Computed values

the elementary step SiH4* ⟶ SiH3* + H* on a Rh(111) surface precovered with hexafluoroacetylacetonate at 1.3 nm⁻² (1.57 nm² cell, hfac: hexafluoroacetylacetonate) was studied in r2SCAN+rVV10//rev-vdW-DF2 (remark: the same calculation in rev-vdW-DF2 missed its lab check on clean surfaces' barriers; no saddle, as the path falls straight to the products; the slab's lower magnetic state isn't used; further bonds break past the saddle), where its maximum of the proposed path's energy profile (separately adsorbed products set to zero) equals 3.22 eV and its apparent barrier along the proposed path, referenced to the gas-phase reactant equals -0.15 eV.
O3* dissociation to O2* and O* on the Ir(111) surface with 1.2 preadsorbed EtCp ligands per nm² (1.61 nm² cell) was studied in r2SCAN+rVV10//rev-vdW-DF2 (remark: the same calculation in rev-vdW-DF2 missed its lab check on clean surfaces' barriers; no saddle, as the path falls straight to the products), where its maximum of the proposed path's energy profile (separately adsorbed products set to zero) equals 2.22 eV and its apparent barrier along the proposed path, referenced to the gas-phase reactant equals -3.33 eV.
Within rev-vdW-DF2, the reaction CuI* → Cu* + I* on Al-terminated θ-CuAl2(001) precovered with 6.8 CH3 per nm² (1.46 nm² cell) (remark: this method missed its lab check on clean surfaces' barriers; the surface itself rearranges; the layer rearranges into a higher form than its reference, and a lower one may exist; an adsorbed atom has sunk below the surface; no saddle, as the path falls straight to the products) is found to have a maximum of the proposed path's energy profile (separately adsorbed products set to zero) of 0.25 eV.
Within optB88-vdW//rev-vdW-DF2, the reaction Si2H6* → SiH3SiH2* + H* on Si-terminated NbSi2(10-12) precovered with 7.8 CH3O per nm² (1.53 nm² cell) (remark: the same calculation in rev-vdW-DF2 missed its lab check on clean surfaces' barriers; the surface itself rearranges; an adsorbed state may be short-lived; the barrier may be far too high, as the top wasn't joined to the reactant; no saddle, as the path falls straight to the products) is found to have a maximum of the proposed path's energy profile (separately adsorbed products set to zero) of 0.54 eV.